First-principles data

When the (131) facet of Sc3AsSe2 [C2/c, monoclinic] is calculated with DFT-r2SCAN, the surface formation energy is 0.60 J/m2.
When the (110) facet of LiSb3O8 [P2_1/c, monoclinic] is calculated with DFT-r2SCAN (remark: may be polar), the surface formation energy is 1.53 J/m2.
We ran DFT-r2SCAN on the (111) facet of TbReCo [Cmcm, orthorhombic] and found that its surface formation energy is 1.97 J/m2.
When the (01-12) surface of rhombohedral GeSe [R3m] is calculated with r²SCAN+rVV10, the surface formation energy is 0.39 J/m2.